Simulation summary

reaction Mo(CH2CHCH2)Cp(CO)2* → Mo(CH2CHCH2)Cp(CO)* + CO* on Mo(110) precovered with 9.1 CO per nm², 1.75 nm² cell / harmonic transition-state theory on optB88-vdW//rev-vdW-DF2 (remark: the same calculation in rev-vdW-DF2 missed its lab check on clean surfaces' barriers; any barrier to entering the layer is left out; may be too fast, as any rise to the separated fragments isn't counted) / log10 of the reaction probability per collision from the gas (300 °C, if the layer doesn't block it): 0.0
amorphous phase of InGaZnO4 (3 K/ps quench), In atom (bonded to 6 O; 2.83 Å from the defect) at interstitial H (charge -1; as H on metal; nearest metals Ga at 1.8 Å, In at 1.9 Å, Ga at 2.6 Å, In at 2.8 Å and Zn at 3.5 Å) / HSE06 on r²SCAN geometries (remark: such values missed their lab check, which had only other elements; a learned potential made the glass; usually not the lowest form at this charge; includes a lasting rearrangement of the glass) / quadrupole coupling C_Q of ¹¹⁵In: -310 MHz